First-principles data

## BaTi₅Al₃ [P4/nmm]
r²SCAN results
formation energy per atom: -0.2 eV/atom

## BaAu3GaS4 [C2/m]
r²SCAN results
formation energy per atom: -0.8 eV/atom

## CuPd₂F₆ [C2/m]
r²SCAN results
formation energy per atom: -1.4 eV/atom

## Nb₂B₃S [P3̄m1]
r²SCAN results
formation energy per atom: -0.9 eV/atom

## Tl₂Sn₂S₃ [C2/c]
r2SCAN+rVV10 results
formation energy per atom: -0.5 eV/atom

## CaCuNiTe3 [Pm]
r²SCAN results
formation energy per atom: -0.7 eV/atom

## Li2Ti3VN6 [C2/m]
GGA-PBEsol results
formation energy per atom: -1.4 eV/atom

## Sc4ZrO2N4 [C2/m]
r²SCAN results
formation energy per atom: -2.5 eV/atom